We ran LC-ωPBE + transition-state theory with a kT/h prefactor on a Ge DB (Ge_2Si back-bonded) near SiO2/relaxed Si0.25Ge0.75(001) (0.5 Å into the Si0.25Ge0.75 from interface 2, total charge 0, reaction: Ge• + HF → Ge-F + H) (remark: one path at one site in one model; the released atom ends up bonded, not free; not checked against measurements) and found that its common logarithm of the forward rate coefficient in s⁻¹, with zero-point correction, at 125 °C is -4.2, its common logarithm of the forward rate coefficient in s⁻¹, with zero-point correction, at 400 °C is 3.0, its log10(k_rev/s⁻¹) with zero-point energy correction at 125 °C is -9.0 and its log10(k_rev/s⁻¹) with zero-point energy correction at 400 °C is 0.2.

We ran RPBE + transition-state theory with a kT/h prefactor on a dangling bond of O3≡Si• type near the Si(001)/SiO2 interface (3.1 Å into the amorphous SiO2 from interface 1, total charge 0, reaction: Si-H → bare Si + H on a nearby anion) (remark: one path at one site in one model; the same calculation in HSE06 missed its lab check) and found that its common logarithm of the forward rate coefficient in s⁻¹, with zero-point correction, at 125 °C is -27.9, its common logarithm of the forward rate coefficient in s⁻¹, with zero-point correction, at 400 °C is -11.0, its log10(k_rev/s⁻¹) with zero-point energy correction at 125 °C is 2.0 and its log10(k_rev/s⁻¹) with zero-point energy correction at 400 °C is 6.7.

We ran r2SCAN + transition-state theory with a kT/h prefactor on a C dangling bond (backed by three Si, a C adatom over a second-layer C) near the interface of nitrided SiO2 on the polar faces of 4H-SiC (0.5 Å into the amorphous SiO2 from interface 1, the Si face, (0001), of 4H-SiC against nitrided SiO2, total charge 0, reaction: C-H → bare C + H in a nearby bond) (remark: one path at one site in one model; more than one step, with one saddle converged; a lower spin state wasn't relaxed; the same calculation in HSE06 missed its lab check) and found that its common logarithm of the forward rate coefficient in s⁻¹, with zero-point correction, at 125 °C is -48.8 and its common logarithm of the forward rate coefficient in s⁻¹, with zero-point correction, at 400 °C is -23.4.

We ran HSE06 + transition-state theory with a kT/h prefactor on oxygen vacancy near the a-HfO2/a-SiO2 interface (model 2) (5.3 Å into the amorphous SiO2 from interface 1, total charge 0, reaction: Si-Si + H2 → Si-H + H-Si) (remark: one path at one site in one model; not checked against measurements) and found that its common logarithm of the forward rate coefficient in s⁻¹, with zero-point correction, at 125 °C is -10.8, its common logarithm of the forward rate coefficient in s⁻¹, with zero-point correction, at 400 °C is -0.9, its log10(k_rev/s⁻¹) with zero-point energy correction at 125 °C is -23.3 and its log10(k_rev/s⁻¹) with zero-point energy correction at 400 °C is -8.3.

We ran r2SCAN+rVV10 + transition-state theory with a kT/h prefactor on an O vacancy near the interface of SiO2 on Si0.5Ge0.5(001) strained to Si (2.0 Å into the amorphous SiO2 from interface 1, total charge 0, reaction: Si-Si + H2 → Si-H + H-Si) (remark: one path at one site in one model; may include a change elsewhere in the stack; not checked against measurements) and found that its common logarithm of the forward rate coefficient in s⁻¹, with zero-point correction, at 125 °C is -9.7, its common logarithm of the forward rate coefficient in s⁻¹, with zero-point correction, at 400 °C is -0.2, its log10(k_rev/s⁻¹) with zero-point energy correction at 125 °C is -15.1 and its log10(k_rev/s⁻¹) with zero-point energy correction at 400 °C is -3.4.

We ran r2SCAN + transition-state theory with a kT/h prefactor on a Ge-centred dangling bond with Si₂Ge back-bonds near the SiO2/Si0.75Ge0.25(001) interface with Si0.75Ge0.25 at its own relaxed lattice constant (1.4 Å into the Si0.75Ge0.25 from interface 1, total charge 0, reaction: Ge• + H2O → Ge-OH + H) (remark: one path at one site in one model; the released atom ends up bonded, not free; more than one step, with one saddle converged; not checked against measurements) and found that its common logarithm of the forward rate coefficient in s⁻¹, with zero-point correction, at 125 °C is -5.0 and its common logarithm of the forward rate coefficient in s⁻¹, with zero-point correction, at 400 °C is 2.6.

We ran RPBE + transition-state theory with a kT/h prefactor on a •N≡Ga3 center near the Si3N4 interface with polar Al0.25Ga0.75N surfaces (0.9 Å into the Al0.25Ga0.75N from interface 2, the N face, (000-1), of Al0.25Ga0.75N against Si3N4, total charge 0, reaction: N-H → bare N + H on a nearby anion) (remark: one path at one site in one model; not checked against measurements) and found that its common logarithm of the forward rate coefficient in s⁻¹, with zero-point correction, at 125 °C is 10.7 and its common logarithm of the forward rate coefficient in s⁻¹, with zero-point correction, at 400 °C is 11.9.

We ran r2SCAN + transition-state theory with a kT/h prefactor on a Si dangling bond with three Si back-bonds in the near-interface region of Si(001) covered by HfSiO4 (0.5 Å into the Si from interface 2, the lower (001) face of Si against HfSiO4, total charge 0, reaction: Si-F + H2O → Si-OH + HF) (remark: one path at one site in one model; an end point may not be fully relaxed; not checked against measurements) and found that its common logarithm of the forward rate coefficient in s⁻¹, with zero-point correction, at 125 °C is 5.9, its common logarithm of the forward rate coefficient in s⁻¹, with zero-point correction, at 400 °C is 9.0, its log10(k_rev/s⁻¹) with zero-point energy correction at 125 °C is 5.1 and its log10(k_rev/s⁻¹) with zero-point energy correction at 400 °C is 8.6.

We ran HISS + transition-state theory with a kT/h prefactor on a Si dangling bond (backed by two Si and one O) near the interface of HfO2 on Si(001) (0.4 Å into the Si from interface 1, the upper (001) face of Si against HfO2, total charge 0, reaction: Si-H + HF → Si-F + H2) (remark: one path at one site in one model; not checked against measurements) and found that its common logarithm of the forward rate coefficient in s⁻¹, with zero-point correction, at 125 °C is 4.3, its common logarithm of the forward rate coefficient in s⁻¹, with zero-point correction, at 400 °C is 8.0, its log10(k_rev/s⁻¹) with zero-point energy correction at 125 °C is -10.8 and its log10(k_rev/s⁻¹) with zero-point energy correction at 400 °C is -0.9.